First-principles data

monoclinic NaSb (space group P2₁/c, #14) by DFT-PBE => E_form -0.3 eV atom⁻¹; vs experiment: formation enthalpy = -66.2 kJ/mol
monoclinic TiSn₂S₆ (space group C2/m, #12), 2D sheet, layer count 1 by DFT-r2SCAN => valence band maximum below the vacuum level 6.7 eV
δ-WN by DFT (LDA) (remark: doubtful: it includes the strain energy of another functional's geometry) => E_form -0.7 eV atom⁻¹; vs experiment: formation enthalpy = -24.5 kJ/mol (δ, WC-type, 298 K)
monoclinic V₂WO₈ (space group P2, #3) by LAK => electron effective mass 0.91 m_e
rhombohedral CuZn (space group R-3m, #166), neutral Cu-on-Zn antisite, supercell size: 32 atoms by DFT-PBEsol => average outward movement of the atoms coordinating the defect site -0.020 angstrom, maximum displacement of a host atom from its unrelaxed position 0.037 angstrom
tetragonal FeGe₂ (space group I4/mcm, #140), (1 0 1) surface, 5.6-Å-thick slab by DFT-PBE (remark: not the ground state) => electronic DOS in a window of about ±0.2 eV centered on the Fermi energy 0.666 states/eV per atom, spin polarization ratio near the Fermi energy -29.45 %, largest atomic spin magnetic moment 1.759 μB
monoclinic In₂AlGaN₄ (space group Pm, #6) by GFN1-xTB (tight binding) => max. Γ phonon freq. (computed cell) 496.0 1/cm
hexagonal MoTe₂, substitutional Cl on the Te site, 1 out of 16 by WC (remark: doubtful: it includes the strain energy of another functional's geometry) => energy of substitution 0.0 eV
body-centered cubic W, (1 1 0) surface, 20.1-Å-thick slab by WC (remark: doubtful: it includes the strain energy of another functional's geometry) => γ_surf 3.5 J/m²; vs experiment: W (Im-3m): mean surface energy = 2.9 J/m² (crystal-vapour)
tetragonal PaBr₄ (space group I4₁/amd, #141), (1 0 1) surface, 11.8-Å-thick slab by DFT-r2SCAN => largest atomic spin magnetic moment 0.924 μB
tetragonal LaAlGe (space group I4₁md, #109), (1 1 0) surface, 4.5-Å-thick slab by DFT-PBE => E_vac − EF 3.4 eV
tetragonal AgCuIn₄ (space group I422, #97), neutral In-on-Cu antisite, supercell size: 24 atoms by DFT-r2SCAN => average outward movement of the atoms coordinating the defect site 0.135 angstrom, maximum displacement of a host atom from its unrelaxed position 0.154 angstrom
bct In, (0 0 1) surface, 9.1-Å-thick slab by DFT-r2SCAN => ⟨dNN⟩ 3.330 angstrom, extent of the slab's atomic coordinates along the surface normal 6.909 angstrom
MoW2S3Se3, sheet by PET-OMat-S+D3(BJ) (machine-learned potential) (remark: doubtful: the cell and its end members may not have kept one structure) => E_mix (reference: WSSe and MoSSe sheets of the same type) 0.633 meV/atom
TiSi2O6 (space group C222), neutral O vacancy (next to 1 Si and 1 Ti), 36-atom cell, from the pure elements by SevenNet-l3i5 (machine-learned potential) => defect formation enthalpy ΔHf 5.7 eV
α-CuInSe₂ by DFT-HSE06 => calculated band-gap energy 0.8 eV; vs experiment: band gap = 1.04 eV (chalcopyrite, 300 K)
Pd2Si (space group P-62m), (10-10) surface, 5.6 Å film by DFT-PBEsol => electronic DOS in a window of about ±0.2 eV centered on the Fermi energy 0.288 states/eV per atom
Zr2Ga (space group I4/mcm), neutral Ga-on-Zr antisite, 24-atom cell by DFT-PBE => average outward movement of the atoms coordinating the defect site 0.016 angstrom, maximum displacement of a host atom from its unrelaxed position 0.077 angstrom
orthorhombic Co₂Ni₂Cu (space group Immm, #71), (0 0 1) surface, 12.4-Å-thick slab by DFT-PBEsol => E_vac − EF 4.6 eV
tetragonal NaMnP (space group P4/nmm, #129) by DFT-r2SCAN => net spin moment 0.7 μB per atom
cubic AgPdAl₂ (space group Fm-3m, #225) by DFT-PBE => electronic DOS in a window of about ±0.2 eV centered on the Fermi energy 0.211 states/eV per atom, Fermi-surface average of vF 12.46 10⁵ m/s
Mo3Se5Te (space group Cm) by HSE06@PBE => calculated band-gap energy 1.3 eV
Heusler Co2FeGe (space group Fm-3m) by revPBE (remark: doubtful) => electronic DOS in a window of about ±0.2 eV centered on the Fermi energy 0.736 states/eV per atom, spin polarization ratio near the Fermi energy -49.71 %
rhombohedral KGeI₃ (space group R3m, #160) by DFT-r2SCAN => unit cell dimension a 8.283 angstrom, c-axis lattice parameter 11.26 angstrom, D_calc 3.667 g/cm3, ⟨dNN⟩ 2.933 angstrom, average distance from K to its 12 nearest neighbors 4.298 angstrom
rhombohedral ZrTiN₂ (space group R-3m, #166), (11-20) surface, 4.7-Å-thick slab by DFT-PBE => E_vac − EF 3.1 eV
Hf2TiC3 (space group Cmmm) by r²SCAN+rVV10 => electronic DOS in a window of about ±0.4 eV centered on the Fermi energy 0.126 states/eV per atom
rhombohedral InGaPAs (space group R3m, #160), substitutional Te on the As site (next to 4 Ga), 1 out of 8 by revTPSS (remark: doubtful: it includes the strain energy of another functional's geometry) => energy of substitution 0.6 eV
L10 NiPt (space group P4/mmm), (110) surface, 7.7 Å film by EAM (force field) => γ_surf 2.5 J/m²
monoclinic BiSbS₃ (space group Cm, #8), 2D sheet, thickness of 2 layers by PBE+D3(BJ) (remark: doubtful) => electron affinity χ 4.9 eV
trigonal Cu₂Al₃ (space group P-3m1, #164), (10-10) surface, 7.2-Å-thick slab by DFT-PBEsol (remark: doubtful: it includes the strain energy of another functional's geometry) => γ_surf 1.6 J/m²
rhombohedral Mg₆SbAs₃ (space group R-3m, #166) by DFT-PBEsol => polycrystalline transverse sound velocity 2.963 km s⁻¹, θD from the mean sound velocity 336.8 K
In3NP2 (space group P3m1), (11-20) surface, 7.9 Å film by DFT-r2SCAN => electron affinity χ 4.4 eV